B on C's site next to Ge on Si's site in 4H-SiC (P63mc) (4H polytype, charge -1, on the C site with 4 Si at 1.89 Å and the Si site with 4 C at 1.89 to 1.90 Å) was studied in r2SCAN (remark: such values missed their lab check; the frozen core may make Si's shifts 10 to 20% too large), where its initial-state Si 2p core-level shift (CLS) in binding energy vs. pristine bulk, mean over 3 atoms 2.4 Å from the defect centre equals -1.10 eV, its initial-state Si 2p BE shift vs. pristine bulk (one atom, 3.0 Å from defect center) equals -0.39 eV, its initial-state Si 2p core-level shift (CLS) in binding energy vs. pristine bulk, mean over 2 atoms 3.2 Å from the defect centre equals -0.39 eV and its initial-state Si 2p core-level shift (CLS) in binding energy vs. pristine bulk, mean over 2 atoms 3.9 Å from the defect centre equals -0.41 eV.